First-principles data

## TaRh9Sn2 [P4/mmm]
DFT (r2SCAN) results
density of states at the Fermi energy including spin-orbit interaction: 0.68 per eV per atom

## orthorhombic RbMnUTe5 [Pmma, No. 51]
r²SCAN+rVV10 results
density of states at the Fermi energy including spin-orbit interaction: 0.41 per eV per atom

## La<sub>2</sub>TiIr<sub>3</sub>Ge<sub>4</sub> [P-4m2, #115]
DFT (r2SCAN) results
density of states at the Fermi energy including spin-orbit interaction: 0.66 per eV per atom

## Ta<sub>5</sub>MnFe<sub>4</sub> [P4/mmm, #123]
DFT (r2SCAN) results
density of states at the Fermi energy including spin-orbit interaction: 0.58 per eV per atom
cohesive energy with SOC: 6.00 eV atom⁻¹